Computed values

When the magnesium fluoride (101) [P42/mnm]/strontium manganite (111) [Pm-3m] heterointerface, fit 2 is calculated with r2SCAN+rVV10 with HSE06 band edges, the valence band discontinuity ΔEv (positive if higher in the film) is -3.40 eV and the conduction band discontinuity ΔEc (positive if higher in the film) is 4.28 eV. When the zinc telluride (100) [F-43m]/gallium telluride (20-1) [C2/m] heterointerface is calculated with r2SCAN+rVV10 with HSE06 band edges, the valence band discontinuity ΔEv (positive if higher in the film) is 0.405 eV and the conduction band discontinuity ΔEc (positive if higher in the film) is 0.789 eV. We ran r2SCAN+rVV10 with HSE06 band edges on the copper(I) bromide (100) [F-43m]/CZTS(100) [I-4] heterointerface and found that its valence band discontinuity ΔEv (positive if higher in the film) is 0.151 eV and its conduction band discontinuity ΔEc (positive if higher in the film) is 1.01 eV. When the Ca2PI(10-11) [R-3m]/Ga2AsP(100) [P-4m2] [zincblende (110)] heterointerface is calculated with r2SCAN+rVV10 with HSE06 band edges, the valence band discontinuity ΔEv (positive if higher in the film) is -0.399 eV and the conduction band discontinuity ΔEc (positive if higher in the film) is 0.166 eV. We ran r2SCAN+rVV10 with HSE06 band edges on Fm-3m KI(110) on Pnma Sb2Se3(100) and found that its valence band discontinuity ΔEv (positive if higher in the film) is -0.731 eV and its conduction band discontinuity ΔEc (positive if higher in the film) is 2.64 eV. We ran r2SCAN+rVV10 with HSE06 band edges on F-43m ScNiBi(110) on I-42d CuGaS2(110) and found that its valence band discontinuity ΔEv (positive if higher in the film) is 1.11 eV and its conduction band discontinuity ΔEc (positive if higher in the film) is -0.867 eV. When the platinum diphosphide (110) [Pa-3]/bismuth oxyselenide (103) [I4/mmm] heterointerface is calculated with r2SCAN+rVV10 with HSE06 band edges, the valence band discontinuity ΔEv (positive if higher in the film) is 0.439 eV and the conduction band discontinuity ΔEc (positive if higher in the film) is 1.25 eV. We ran r2SCAN+rVV10 with HSE06 band edges on I-42d AgInS2(110) on P4mm BaTiO3(110) and found that its valence band discontinuity ΔEv (positive if higher in the film) is 1.79 eV and its conduction band discontinuity ΔEc (positive if higher in the film) is -0.0439 eV. We ran r2SCAN+rVV10 with HSE06 band edges on P-62m SrP(10-10) on I4/mmm Rb2HgO2(001) and found that its valence band discontinuity ΔEv (positive if higher in the film) is 3.07 eV and its conduction band discontinuity ΔEc (positive if higher in the film) is 0.808 eV. We ran r2SCAN+rVV10 with HSE06 band edges on the sodium telluride (110) [Fm-3m]/germanium(110) [Fd-3m] heterointerface and found that its valence band discontinuity ΔEv (positive if higher in the film) is -1.94 eV and its conduction band discontinuity ΔEc (positive if higher in the film) is 0.106 eV. When R-3m NaYS2(10-14) on Cc Ga2Se3(010) is calculated with r2SCAN+rVV10 with HSE06 band edges, the valence band discontinuity ΔEv (positive if higher in the film) is -1.13 eV and the conduction band discontinuity ΔEc (positive if higher in the film) is -0.00592 eV. We ran r2SCAN+rVV10 with HSE06 band edges on the gallium phosphide (110) [F-43m]/copper gallium sulfide (110) [I-42d] heterointerface and found that its valence band discontinuity ΔEv (positive if higher in the film) is 0.274 eV and its conduction band discontinuity ΔEc (positive if higher in the film) is 0.303 eV. We ran r2SCAN+rVV10 with HSE06 band edges on F-43m GaSb(111)A on R-3c Al2O3(0001) and found that its valence band discontinuity ΔEv (positive if higher in the film) is 4.82 eV and its conduction band discontinuity ΔEc (positive if higher in the film) is -2.76 eV. When P21/c HfO2(10-1) on F-43m ZnTe(110) is calculated with r2SCAN+rVV10 with HSE06 band edges, the valence band discontinuity ΔEv (positive if higher in the film) is -2.87 eV and the conduction band discontinuity ΔEc (positive if higher in the film) is 0.758 eV. We ran r2SCAN+rVV10 with HSE06 band edges on the ceria(110) [Fm-3m]/copper gallium sulfide (110) [I-42d] heterointerface and found that its valence band discontinuity ΔEv (positive if higher in the film) is -2.20 eV and its conduction band discontinuity ΔEc (positive if higher in the film) is -0.911 eV. When Pnma LaCrO3(001) on F-43m AlP(110) is calculated with r2SCAN+rVV10 with HSE06 band edges, the valence band discontinuity ΔEv (positive if higher in the film) is -1.77 eV and the conduction band discontinuity ΔEc (positive if higher in the film) is 0.370 eV.